Q: What does r2SCAN+rVV10 give for an isolated slab with 6 metal-atom layers built from bulk ferroelectric Pca21 ZrO2 in the (100) orientation (polar axis [001], bare (1×2) slab, 2 Gd on Zr sites and 1 oxygen vacancy per 51 Å², dopants in the 2nd cation layer) (remark: not checked against measurements; the doped film is only metastable)?
A: The site-averaged gadolinium effective coordination number is 6.0, the average Gd–ligand distance in the first coordination shell is 2.268 Å, the average atoms-in-molecules (AIM) charge on gadolinium is 2.08 e, the Gd–Gd NN distance is 3.70 Å, the shortest Gd–V_O distance is 1.98 Å and the average change in bond vectors far from the dopants is 0.03 Å.

Task: estimate the r2SCAN+rVV10 result for an isolated slab with 6 metal-atom layers built from bulk ferroelectric Pca21 HfO2 in the (100) orientation (polar axis [001], bare (1×2) slab, 2 Gd on Hf sites and 1 oxygen vacancy per 51 Å², dopants in the 2nd cation layer) (remark: not checked against measurements).
Answer: site-averaged gadolinium effective coordination number 5.9, average Gd–ligand distance in the first coordination shell 2.260 Å, average atoms-in-molecules (AIM) charge on gadolinium 2.08 e, Gd–Gd NN distance 3.64 Å, shortest Gd–V_O distance 1.98 Å and average change in bond vectors far from the dopants 0.02 Å